DFT results

With r2SCAN+rVV10, we obtain for the (121) surface of Mg2SnSe4 [Pnma] (ending in Se (out of 3 Se) over 2 Se (out of 3 Se) and Se, from the bulk band edges) an electron affinity (EA) of 4.61 eV. With HSE, we obtain for the (10-2) surface plane of angelellite (As2Fe4O11) (O-terminated, with O beneath, from the bulk band edges) an ionisation energy of 8.14 eV. Calculations on the (001) surface plane of Mn2MoP12 [C2/c, monoclinic] (P-terminated, with Mn beneath) with r²SCAN yield a calculated surface band gap of 0.00 eV. With r²SCAN, we obtain for a V_Ir^× center in B2Ir5Mg2Ti [P4/mbm, tetragonal] (8j site at (0.07, 0.22, 0.5), Ir-rich conditions) a ΔE_f of 2.51 eV. With r²SCAN, we obtain for the (10-10) surface plane of CaIr2P2 [P3221, trigonal] (P-terminated, with Ca beneath) a work function of 3.80 eV. Calculations on a Co_Hf center in ordered Hf0.75Zr0.25O2 [I-42m, tetragonal] (Wyck. 4d, x/a = 0, y/b = 0.5, z/c = 0.25) with r2SCAN with HSE06 band edges (remark: further charges may be stable) yield a luminescence band width at room temperature for capture of an electron by the defect with charge -1 of 0.66 eV. With r²SCAN, we obtain for a V_Ni^× center in AsNiTi [Pnma, orthorhombic] (Ni-rich growth conditions) a ΔE_f of 0.46 eV. Calculations on the (10-1) surface plane of MnNaO4Rb2 [P21/m, monoclinic] (Rb-terminated, with O beneath) with r2SCAN+U yield an outward relaxation of surface Rb atoms relative to the slab center of -0.14 angstrom. With r²SCAN, we obtain for the (001) surface plane of Ni2Pt [C2/m, monoclinic] (Ni-terminated, with Pt beneath) a work function of 4.70 eV. Calculations on an O_i center in O2TeY2 [I4/mmm, tetragonal] (Δμ at the growth limit of lowest defect ΔH_f) with r2SCAN with HSE06 band edges (remark: further charges may be stable) yield a defect formation energy with E_F halfway between the VBM and CBM of 1.32 eV. Calculations on the (101) surface plane of Cd2MgTe3 [Cc, monoclinic] (Cd2MgTe3-terminated, with Cd2MgTe3 beneath, from the bulk band edges) with r2SCAN+rVV10 yield an ionisation energy of 5.76 eV. With HSE, we obtain for the (001) surface plane of double perovskite O6SbSmSr2 (terminated by 2 O, with SmSb beneath, from the bulk band edges) (remark: 4f levels left out) an ionisation energy of 6.47 eV.